Computed values

crystal & space group & system & method & remark & substitutional energy [eV] \\
\hline
Pd$_{2}$Ge & No. 157 & substitutional Bi on the Ge site (site 1 of 2), 1 in every 9 substituted & TM & doubtful: it includes the strain energy of another functional's geometry & 2.2 \\
Hf$_{3}$S$_{3}$Se$_{2}$Te & No. 156 & substitutional Sb on the Te site, 1 in every 4 substituted & vdW-DF-cx & doubtful: it includes the strain energy of another functional's geometry & 1.2 \\
HfZr$_{4}$NbN$_{6}$ & No. 156 & substitutional O on the N site (site 5 of 6), 1 in every 18 substituted & HSE06 & - & -1.3 \\
cubic Laves phase TiCr$_{2}$ & - & substitutional Sn on the Ti site, 1 in every 8 substituted & r2SCAN+SOC & - & 0.6 \\
CsYZnTe$_{3}$ & No. 63 & substitutional Bi on the Y site, 1 in every 6 substituted & HSE06 & doubtful: it includes the strain energy of another functional's geometry & 3.9 \\
monoclinic Cu2SiS3 & Cc & B substituting for Si, 1 in 6 & PBEsol+D3 & doubtful: it includes the strain energy of another functional's geometry & 0.7 \\
Cu$_{2}$TlInS$_{4}$ & No. 82 & substitutional Cd on the In site, 1 in every 4 substituted & HSE06 & doubtful: it includes the strain energy of another functional's geometry & 0.9 \\
NbGe$_{2}$ & No. 153 & substitutional W on the Nb site, 1 in every 9 substituted & r²SCAN & - & 1.5 \\
Li$_{2}$NiCuO$_{4}$ & No. 10 & substitutional Pt on the Ni site, 1 in every 4 substituted & r²SCAN & - & 1.1 \\
Cr$_{3}$Ge & No. 223 & substitutional Zn on the Cr site, 1 in every 24 substituted & r²SCAN & - & 1.4 \\
InGa$_{6}$As$_{7}$ & No. 8 & substitutional Bi on the As site (site 5 of 7), 1 in every 21 substituted & LDA & doubtful: it includes the strain energy of another functional's geometry & 0.9 \\
YScInN3 & C2 & Pb substituting for In (site 1 of 2), 1 in 6 & LDA & doubtful: it includes the strain energy of another functional's geometry & 2.1 \\